First-principles data

Compound	Symmetry	System	Functional	Result
Cr8Ir	I4/mmm	+3% uniaxial strain along [001], other dimensions held	r2SCAN meta-GGA	density of states within about 0.2 eV of the Fermi energy 0.958 states/eV per atom; applied uniaxial stress (σ > 0 for tension) 14.13 GPa
Ga2Te5	C2/m	-	BLYP	density of states within about 0.2 eV of the Fermi energy 0.436 states/eV per atom
GeNi2	P63/mmc	-	optB88-vdW	density of states within about 0.2 eV of the Fermi energy 0.661 states/eV per atom
Cd3Ga5Mg	Fmm2	+2.4% shear, axes [100] and [001]	r2SCAN meta-GGA	density of states within about 0.2 eV of the Fermi energy 0.346 states/eV per atom; E_strain 0.331 meV/atom; shear component of the stress tensor 0.281 GPa